r2SCAN+rVV10 predicts that NH4BeF3 (P21/c, no. 14) has a Vzz(N) of 0.92 ×10²¹ V/m², a ηQ(N) of 0.33, a size of the N NMR quadrupolar coupling CQ of 0.453 MHz, a highest N NQR frequency of 0.377 MHz, a Vzz(Be) of -0.34 ×10²¹ V/m² and a ηQ(Be) of 0.71. r2SCAN+U gives RbTl2V3F12 (rubidium thallium vanadium fluoride) (R-3m, no. 166) a Vzz(Rb) of 3.98 ×10²¹ V/m², a ηQ(Rb) of 0.00, a size of the Rb NMR quadrupolar coupling CQ of 12.8 MHz, a highest Rb NQR frequency of 6.42 MHz, a Vzz(Tl) of -13.8 ×10²¹ V/m² and a ηQ(Tl) of 0.00. r²SCAN gives NaLiMoO4 (sodium lithium molybdenum oxide) (Cmcm, no. 63) a Vzz(Na) of 0.51 ×10²¹ V/m², a ηQ(Na) of 0.31, a size of the Na NMR quadrupolar coupling CQ of 1.28 MHz, a highest Na NQR frequency of 0.649 MHz, a Vzz(Li) of -0.20 ×10²¹ V/m² and a ηQ(Li) of 0.03. r2SCAN+U+rVV10 gives CsTiBr3 (C2/m) a Vzz(Cs) of 3.03 ×10²¹ V/m², a ηQ(Cs) of 0.16, a size of the Cs NMR quadrupolar coupling CQ of 0.252 MHz and a highest Cs NQR frequency of 0.054 MHz.